| Crystal | System | Functional | Remark | Result |
|---|---|---|---|---|
| HCOOH* → HCO* + OH* on CH2CHCH2-precovered Mo(110) (2.7 CH2CHCH2/nm²) | 1.12 nm² cell | r2SCAN+rVV10//rev-vdW-DF2 | the same calculation in rev-vdW-DF2 missed its lab check on clean surfaces' barriers | activation energy from the adsorbed reactant 0.31 eV |
| Si(CH3)(CHCH2)(ads) → SiCHCH2(ads) + CH3(ads) on Al/Cu-terminated θ CuAl2(101) | - | rev-vdW-DF2 | this method missed its lab check; the surface itself rearranges | activation energy from the adsorbed reactant 1.16 eV |
| surface reaction MoOCl4* → MoOCl3* + Cl* on silicon-terminated tetragonal MoSi2(112) precovered with 6.5 CH3/nm² | 1.24 nm² cell | r2SCAN+rVV10//rev-vdW-DF2 | the same calculation in rev-vdW-DF2 missed its lab check on clean surfaces' barriers; the surface itself rearranges; the layer rearranges into a higher form than its reference, and a lower one may exist; an adsorbed state may be short-lived; the layer has a lower arrangement that the search missed; the barrier may be too high, as the path starts above the reactants' lowest state; may include a further rebuilding of the surface | activation energy from the adsorbed reactant 0.63 eV |
| the reaction CH3CH2OH* → CH3CHOH* + H* on Ru(0001) precovered with 1.3 dmbd per nm² | 1.59 nm² cell, dmbd: 2,3-dimethylbutadiene | RPBE//rev-vdW-DF2 | the reactant is unbound in this method, so this means little | activation energy from the adsorbed reactant 0.91 eV |
| reaction Cu(cyclo[CCHCHCHCH])(P(CH3)3)* → Cu(P(CH3)3)* + cyclo[CCHCHCHCH]* on Al/Cu-terminated η2-CuAl(001) (axes b < c < a) | - | rev-vdW-DF2 | this method missed its lab check | activation energy from the adsorbed reactant 0.73 eV |
| Al(C2H5)Cl(ads) → AlCl(ads) + C2H5(ads) on Ni2Al3(10-11) with Al termination | - | RPBE//rev-vdW-DF2 | the barrier may be too low, as DFT didn't follow the whole path | activation energy from the adsorbed reactant 0.44 eV |
| reaction TiCpCl3* → TiCl3* + (Cp)* on Si/Ti-terminated Ti5Si3(0001) | - | optB88-vdW//rev-vdW-DF2 | the same calculation in rev-vdW-DF2 missed its lab check; the program warned about an electronic state; it probably has a faster way to split; the saddle is mainly another motion than the bond's breaking | activation energy from the adsorbed reactant 1.30 eV; transition-state level on the energy profile, with the gas-phase reactant as zero -1.29 eV |
| RhCl(PF3)2* → Rh(PF3)2* + Cl* on Rh(111) precovered with 7.6 CO/nm² | 1.57 nm² cell | optB88-vdW//rev-vdW-DF2 | the same calculation in rev-vdW-DF2 missed its lab check on clean surfaces' barriers | activation energy from the adsorbed reactant 0.22 eV; transition-state level on the energy profile, with the gas-phase reactant as zero -2.56 eV; coverage-induced shift of the transition-state energy from its clean-surface value, both relative to the gas phase 0.77 eV |
| iodine loss from adsorbed SiI2OCH(CH3)2 (SiI2OCH(CH3)2* → SiIOCH(CH3)2* + I*) on the Si/Ti-terminated C54-TiSi2(131) slab with bulk axes a < b < c | - | RPBE//rev-vdW-DF2 | - | activation energy from the adsorbed reactant 0.01 eV |
| splitting of chemisorbed CH3CCH2 into adsorbed CH3CCH and a hydrogen adatom on Al-terminated NiAl(100) | - | r2SCAN+rVV10//rev-vdW-DF2 | the same calculation in rev-vdW-DF2 missed its lab check | activation energy from the adsorbed reactant 0.56 eV |
| loss of one I atom from adsorbed SiFI3 to the Co/Si-terminated CoSi2(110) surface, leaving SiFI2* and I* | - | rev-vdW-DF2 | this method missed its lab check | activation energy from the adsorbed reactant 0.14 eV; transition-state level on the energy profile, with the gas-phase reactant as zero -0.90 eV |
| IrF6* → IrF5* + F* on Ir(111) precovered with 7.8 O/nm² | 1.03 nm² cell | rev-vdW-DF2 | this method missed its lab check on clean surfaces' barriers | activation energy from the adsorbed reactant 1.06 eV; transition-state level on the energy profile, with the gas-phase reactant as zero -0.48 eV; coverage-induced shift of the transition-state energy from its clean-surface value, both relative to the gas phase 1.69 eV |
| fragmentation of surface-bound Si3H8 into SiH3SiH2 and SiH3 adsorbates on Si-terminated NbSi2(10-12) after preadsorption of 6.5 × 10¹⁴ Br atoms/cm² | 1.53 nm² cell | RPBE//rev-vdW-DF2 | the surface itself rearranges; an adsorbed state may be short-lived; the layer rearranges into a higher form than its reference, and a lower one may exist; only an estimate, as no saddle converged; the reactant is unbound in this method, so this means little | activation energy from the adsorbed reactant 3.50 eV |
| loss of one I atom from adsorbed HfNI2 to the Hf/N-terminated HfN(100) surface, leaving HfNI* and I* | - | rev-vdW-DF2 | this method missed its lab check | activation energy from the adsorbed reactant 0.73 eV |
| Ta(CH3)2(NH)Cl2(ads) → Ta(CH3)(NH)Cl2(ads) + CH3(ads) on ε-TaN(10-11) (N termination) | - | rev-vdW-DF2 | this method missed its lab check | activation energy from the adsorbed reactant 0.71 eV |
| surface reaction SiH2Cl2* → SiHCl2* + H* on silicon-terminated tetragonal WSi2(112) precovered with 4.8 CH3/nm² | 1.24 nm² cell | RPBE//rev-vdW-DF2 | the surface itself rearranges; the saddle is mainly another motion than the bond's breaking; the reactant is unbound in this method, so this means little | activation energy from the adsorbed reactant 1.82 eV |
| cleavage of SiCl4* into SiCl3* + Cl* on a Mo3Si(110) slab terminated by Si and pre-covered by 3.7 PF3 per nm² | 1.35 nm² cell | RPBE//rev-vdW-DF2 | a lower path may have been missed; DFT didn't follow the whole path; the reactant is unbound in this method, so this means little | activation energy from the adsorbed reactant 1.65 eV |
| dissociation step *CH3C(C)CH → *CH3CCH + *C on the (110) facet of RuAl terminated by both Al and Ru | - | RPBE//rev-vdW-DF2 | - | activation energy from the adsorbed reactant 0.94 eV |
| Zr(CH3CH(CH2)CH3)I3_ads → ZrI3_ads + CH3CH(CH2)CH3_ads on Al-terminated D023-ZrAl3(110) | - | rev-vdW-DF2 | this method missed its lab check; close to its periodic image, so may depend on the cell's size | activation energy from the adsorbed reactant 0.63 eV |
| dissociation of adsorbed BF3 into adsorbed BF2 and F on Pt(111) | - | rev-vdW-DF2 | this method missed its lab check | activation energy from the adsorbed reactant 1.40 eV; transition-state level on the energy profile, with the gas-phase reactant as zero 1.19 eV |
| reaction SiCH3* → CH3* + Si* on Si-terminated HfSi(210) (axes b < c < a) | - | r2SCAN+rVV10//rev-vdW-DF2 | the same calculation in rev-vdW-DF2 missed its lab check | activation energy from the adsorbed reactant 0.78 eV |
| reaction SiHCl3* → SiCl3* + H* on Ni-terminated δ-Ni2Si(100) (axes b < a < c) precovered with 13.4 Si per nm² | 1.05 nm² cell | rev-vdW-DF2 | this method missed its lab check on clean surfaces' barriers; the surface itself rearranges | activation energy from the adsorbed reactant 0.52 eV; activation barrier for the back reaction starting from separately adsorbed products 1.82 eV; transition-state level on the energy profile, with the gas-phase reactant as zero 0.04 eV |
| formation of Mo(CO)4* and CO* from Mo(CO)5* on the Mo/N-terminated (001) facet of β-phase Mo2N | - | RPBE//rev-vdW-DF2 | only an estimate, as no saddle converged; the top lies below the separated reactants or products | activation energy from the adsorbed reactant 0.24 eV |
| Al(CH3)2Cl* → Al(CH3)Cl* + CH3* on Al-terminated Al3Ta(110) with 3.6 N(CH3)2 nm⁻² preadsorbed | 1.4 nm² cell | optB88-vdW//rev-vdW-DF2 | the same calculation in rev-vdW-DF2 missed its lab check on clean surfaces' barriers; the layer rearranges into a higher form than its reference, and a lower one may exist | activation energy from the adsorbed reactant 0.54 eV; transition-state level on the energy profile, with the gas-phase reactant as zero -0.17 eV |